N diffusion along the bcc Mo Σ5[001](210) STGB by DFT-PBEsol (remark: the same calculation in r2SCAN missed its lab check) → energy of the substitutional N above the most stable state of N there 0.25 eV, energy of the interstitial N above the most stable state of N there 0.00 eV
nitrogen diffusion along the CSL heterointerface of Rh(111) and β-phase Si3N4(0001), 25:3 lattice match, 30° rotation, strains of 2% and 2% in Si3N4 by RPBE (remark: the same calculation in r2SCAN missed its lab check; an idealized interface) → energy of the substitutional N above the most stable state of N there 0.98 eV, energy of the interstitial N above the most stable state of N there 0.00 eV
N diffusion along the coincidence interface of Rh(111) with N-terminated TiN(111), 16:13 lattice match, 13.9° rotation, strains of -0.4% and -0.4% in TiN by DFT-PBEsol (remark: the same calculation in r2SCAN missed its lab check; an idealized interface) → energy of the substitutional N above the most stable state of N there 0.00 eV, energy of the interstitial N above the most stable state of N there 0.04 eV